| Formula | Case | Functional | Remark | Excess energy of the W_Ru–V_Ru defect complex over the most favorable W state there [eV] | ΔE_int for W (interstitial or interstitialcy, relative to the most stable W state there) [eV] |
|---|---|---|---|---|---|
| W diffusion along the coincidence interface of Ru(0001) with Ti(0001) | matched at 16:13 surface cells, rotated by 13.9°, Ti strained by 2.2% and 2.2% | GGA-PBEsol | the same calculation in r2SCAN missed its lab check; an idealized interface; metastable, as the host can rebuild around the defect | 2.28 | 0.15 |